Relaxed structures from a DFT study of the gas-phase protolysis MoOCl3 + H2O2 → MoO(OOH)Cl2 + HCl

They can include metastable forms and fragments. Learned potentials proposed many of the starting structures.

A free molecule (2 Cl, 1 H, 1 Mo and 3 O atoms, doublet), relaxed in ωB97X-D3(BJ):
7
pbc="F F F"
Mo -0.58 0.165 -0.152
Cl -1.427 -1.159 -1.78
Cl -0.948 -1.234 1.611
O -1.515 1.512 -0.133
O 1.211 0.29 -0.906
O 1.401 0.602 0.496
H 1.857 -0.178 0.864

The reactants' complex (3 Cl, 2 H, 1 Mo and 3 O atoms, doublet), relaxed in ωB97X-D3(BJ):
9
pbc="F F F"
Mo 0.924 -0.457 -0.027
Cl 1.224 0.359 2.098
Cl 2.093 -2.341 0.421
Cl -0.823 -1.68 -0.923
O 1.843 0.283 -1.15
O -1.816 1.163 -0.66
H -1.912 0.211 -0.898
O -0.628 1.122 0.115
H -0.904 1.339 1.023
